Computed values

We ran r2SCAN+rVV10//rev-vdW-DF2 on the splitting of an adsorbed C$_{2}$H$_{6}$ molecule into 2 CH$_{3}$ adspecies on Mo(111) (remark: not checked against measurements) and found that its energy change of the surface reaction, each species adsorbed on its own is -0.56 eV.
When the reaction cyclo[C(CHCH)CHCHCHCH]* → cyclo[C(CHC)CHCHCHCH]* + H* on Ru(0001) is calculated with optB88-vdW//rev-vdW-DF2 (remark: not checked against measurements), the energy change of the surface reaction, each species adsorbed on its own is -0.18 eV.
When the formation of MoO(NH)Cl$_{4}$* and H* from MoO(NH$_{2}$)Cl$_{4}$* on the Mo/N-terminated β-Mo$_{2}$N(001) slab is calculated with r2SCAN+rVV10//rev-vdW-DF2 (remark: this method puts whole depositions too far uphill; may include the slab's own magnetism), the energy change of the surface reaction, each species adsorbed on its own is 0.44 eV.
We ran r2SCAN+rVV10//rev-vdW-DF2 on the decomposition of surface-bound CH$_{3}$N(CH)CH$_{2}$ to surface-bound CH$_{3}$N(CH)CH and hydrogen adatom on Ni(111) (remark: not checked against measurements) and found that its energy change of the surface reaction, each species adsorbed on its own is -0.08 eV.
We ran optB88-vdW//rev-vdW-DF2 on the reaction Si(CH3)(OC(CH3)(CHC(CH3)(O)))* → acac* + SiCH3* on Ir(111) (acac: acetylacetonate) (remark: not checked against measurements) and found that its energy change of the surface reaction, each species adsorbed on its own is 0.28 eV.
We ran rev-vdW-DF2//r2SCAN+rVV10 on the reaction [C2H3O2]* + HfCp(NMe2)3 → NMe2* + [C2H3O2]Hf(C5H5)(NMe2)2 (HfCp(NMe2)3 = (cyclopentadienyl)tris(dimethylamido)hafnium) at a full inhibitor layer of acetic acid (bound by AcOH + OH* → C2H3O2* + H2O; 3.4 per nm²) on amorphous SiO$_{2}$ with 4.1 OH/nm² (1.45 nm² of surface per supercell) (remark: not checked against measurements; one patch of a glass that a learned potential made; the separated products may be too high; the slab has a lower form) and found that its reaction energy to the fully separated products, referenced to the separated reactants is -0.39 eV.
We ran rev-vdW-DF2 on the reaction SiH2N(C(CH3)(NCH3))(CH3)* → Me-amd* + SiH2* on Cu(111) (Me-amd: N,N'-dimethylacetamidinate) (remark: not checked against measurements) and found that its energy change of the surface reaction, each species adsorbed on its own is 0.59 eV.
We ran PBE0-D3(BJ) on r2SCAN+rVV10 geometries on the reaction P-O + HCl → P-Cl + H-O of one molecule with one P-O bond in Si$_{32}$P$_{4}$O$_{74}$ supercell representing PSG with Si/P = 8 (attack on P in one PO4 unit, breaking a representative 1.57 Å bond to the O that bridges 1 P and 1 Si at 134°) (remark: the same calculation in r2SCAN+rVV10 missed its lab check on reaction energies; the glass is a bond-switching model) and found that its E(product) − E(empty glass) − E(free molecule) is 0.48 eV.
We ran RPBE//rev-vdW-DF2 on the elementary step SiBr$_{2}$N(CH$_{3}$)$_{2}$* + * → SiBrN(CH$_{3}$)$_{2}$* + Br* on tetragonal MoSi$_{2}$(112) with Si termination (remark: not checked against measurements) and found that its energy change of the surface reaction, each species adsorbed on its own is -0.40 eV.